intermediate in the gas-phase ligand metathesis MoF5 + AlI3 → MoF4I + AlFI2, spin doublet, holding both the reactant bond and the product bond | ωB97X-D3(BJ) | Mo-F distance (bond that the reaction breaks) 2.10 Å | Mo-F Mayer bond order (bond that the reaction breaks) 0.34 | Al-I distance (bond that the reaction breaks) 2.62 Å | Al-I Mayer bond order (bond that the reaction breaks) 0.62 | Mo-I distance (bond that the reaction forms) 2.78 Å | Mo-I Mayer bond order (bond that the reaction forms) 0.83